Simulation summary

Crystal  Space group  Case  Functional  Remark  Result
N on O's site in amorphous InGaZnO4 of low density (4.75 g/cm³)  -  at an O site originally bonded to Ga at 1.83 Å, Ga at 1.85 Å, Zn at 1.90 Å  DFT-r2SCAN  a learned potential made the glass; not checked against measurements, and a related check on crystals missed; one site in one model; includes a lasting rearrangement of the glass; in a larger cell the conduction band may take its electrons  transition level above valence band (+1/-1) 0.82 eV
cubic copper  Fm-3m, No. 225  Bi substituting for Cu at the unstable stacking fault for 1/2[1-10] slip on (110)  DFT-r2SCAN  not checked against measurements  segregation energy (on the site nearest the fault plane, negative if bound) -0.436 eV
bare W(110)  -  HfCl4 adsorbed on a full inhibitor layer of trimethoxy(phenyl)silane (bound by SiPh(OMe)3 → SiC9H13O3* + ½ H2; 1.3 per nm²), 1.48 nm² cell, gas at 10 Pa  transition-state theory on rev-vdW-DF2//r²SCAN+rVV10  not checked against measurements; the inhibitors move aside, over an unknown barrier; with estimated vibrations  log10 of the equilibrium fractional coverage by the intact molecule, ignoring reactions (250 °C) -2.0
Mo(CO)6 adsorbed on AlN(0001), with NH2 on three in four of the top Al atoms and NH3 on the rest  -  coverage 1.00 per nm², intact  r²SCAN+rVV10  not checked against measurements; the slab has an unscreened polarization field  adsorption energy (negative if bound) -0.46 eV
single gas-phase pair of neutral Br and Ru atoms  -  lowest electronic state found, spin-unrestricted  scalar-relativistic Hartree-Fock  unlike r2SCAN's  net number of unpaired spins (1 Å apart) 1; net number of unpaired spins (1.3 Å apart) 3; net number of unpaired spins (1.4 Å apart) 3; net number of unpaired spins (2.2 Å apart) 5
Hf_Ga at the 180° domain wall parallel to (10-10) in hexagonal wurtzite GaN  -  the zigzag inversion boundary IDB*, charge +1, one defect per 99 Å² of wall  PBEsol on r²SCAN+rVV10 geometries  not checked against measurements; uncorrected for its images' field, which can attract the wall  binding energy to the wall (positive if they attract) 0.082 eV; size of its energy difference between the two domains 0.000 eV
I⁻ formation from gaseous WI2 by electron-induced ion-pair dissociation, leaving WI⁺  -  -  CCSD(T)//ωB97X-D3(BJ)  not checked against measurements  thermochemical threshold energy at 0 K 7.75 eV
the gas-phase dissociation RhOF⁻ → RhO + F⁻  -  -  ωB97M-V//ωB97X-D3(BJ)  not checked against measurements  dissociation energy at 0 K 3.47 eV